Na2Al(CO3)(PO4) [#11] | r2SCAN meta-GGA | average Bader volume of Na 8.6 Å³ | average Bader volume of Al 3.2 Å³ | average Bader volume of C 3.4 Å³ | average Bader volume of P 2.7 Å³ | average Bader volume of O 16.1 Å³
KCeTeBr2 [#63] | r²SCAN+rVV10 | average Bader volume of K 21.6 Å³ | average Bader volume of Ce 22.2 Å³ | average Bader volume of Te 49.6 Å³ | average Bader volume of Br 42.9 Å³
Cs2Ga3 [I4/mmm] | r2SCAN meta-GGA | average Bader volume of Cs 37.4 Å³ | average Bader volume of Ga 28.5 Å³
Ca2PdZn4Ga3 [P-4m2] | r2SCAN meta-GGA | average Bader volume of Ca 14.4 Å³ | average Bader volume of Pd 22.6 Å³ | average Bader volume of Zn 18.0 Å³ | average Bader volume of Ga 21.4 Å³
Y4TiIr5 [#123] | r2SCAN meta-GGA | average Bader volume of Y 13.6 Å³ | average Bader volume of Ti 9.2 Å³ | average Bader volume of Ir 25.0 Å³
Sc4BiAs2 [#63] | r2SCAN meta-GGA | average Bader volume of Sc 13.9 Å³ | average Bader volume of Bi 42.8 Å³ | average Bader volume of As 31.8 Å³
Y2CBi [P63/mmc] | r2SCAN meta-GGA | average Bader volume of Y 15.8 Å³ | average Bader volume of C 21.2 Å³ | average Bader volume of Bi 38.3 Å³
Mg3CrRh4 [#123] | r2SCAN meta-GGA | average Bader volume of Mg 5.1 Å³ | average Bader volume of Cr 10.2 Å³ | average Bader volume of Rh 22.5 Å³
Ba3Nb2O2(PO4)4 [#2] | r2SCAN meta-GGA | average Bader volume of Ba 25.5 Å³ | average Bader volume of Nb 9.1 Å³ | average Bader volume of P 2.8 Å³ | average Bader volume of O 16.7 Å³
NaCaYCdF8 [I-4m2] | r2SCAN meta-GGA | average Bader volume of Na 7.9 Å³ | average Bader volume of Ca 11.3 Å³ | average Bader volume of Y 11.9 Å³ | average Bader volume of Cd 13.7 Å³ | average Bader volume of F 14.1 Å³
Rb3I2Br [#164] | r²SCAN+rVV10 | average Bader volume of Rb 30.4 Å³ | average Bader volume of I 63.5 Å³ | average Bader volume of Br 50.3 Å³
Fr2KLaCl6 [Fm-3m] | r²SCAN+rVV10 | average Bader volume of Fr 48.5 Å³ | average Bader volume of K 18.9 Å³ | average Bader volume of La 20.1 Å³ | average Bader volume of Cl 38.1 Å³
Sc6GeSi2Se3 [#12] | r2SCAN meta-GGA | average Bader volume of Sc 11.4 Å³ | average Bader volume of Ge 30.2 Å³ | average Bader volume of Si 30.1 Å³ | average Bader volume of Se 29.8 Å³
VGe [#198] | r2SCAN meta-GGA | average Bader volume of V 11.0 Å³ | average Bader volume of Ge 17.4 Å³
Y2Co3Ru3B4 [#10] | r2SCAN meta-GGA | average Bader volume of Y 13.5 Å³ | average Bader volume of Co 11.7 Å³ | average Bader volume of Ru 16.0 Å³ | average Bader volume of B 8.5 Å³
Mg12Zn2In5 [#12] | r2SCAN meta-GGA | average Bader volume of Mg 9.9 Å³ | average Bader volume of Zn 40.9 Å³ | average Bader volume of In 44.5 Å³
La2Mg5Ag5 [#47] | r2SCAN meta-GGA | average Bader volume of La 26.7 Å³ | average Bader volume of Mg 10.3 Å³ | average Bader volume of Ag 33.2 Å³
Hf4VZn3 [#123] | r2SCAN meta-GGA | average Bader volume of Hf 17.2 Å³ | average Bader volume of V 18.0 Å³ | average Bader volume of Zn 19.0 Å³
PrPdIn2 [#107] | r2SCAN meta-GGA | average Bader volume of Pr 21.6 Å³ | average Bader volume of Pd 23.1 Å³ | average Bader volume of In 24.1 Å³
Zr10VBi5 [#97] | r2SCAN meta-GGA | average Bader volume of Zr 19.0 Å³ | average Bader volume of V 19.7 Å³ | average Bader volume of Bi 31.6 Å³
SrSnO3 [Cmcm] | r2SCAN meta-GGA | average Bader volume of Sr 15.2 Å³ | average Bader volume of Sn 10.2 Å³ | average Bader volume of O 13.6 Å³
Y3Mn2Ge7 [#65] | r2SCAN meta-GGA | average Bader volume of Y 16.0 Å³ | average Bader volume of Mn 13.6 Å³ | average Bader volume of Ge 22.3 Å³
Sr3CoO5 [#140] | r²SCAN+U | average Bader volume of Sr 16.3 Å³ | average Bader volume of Co 8.7 Å³ | average Bader volume of O 14.9 Å³
NiCu2Au2 [#12] | r2SCAN meta-GGA | average Bader volume of Ni 11.3 Å³ | average Bader volume of Cu 11.2 Å³ | average Bader volume of Au 17.6 Å³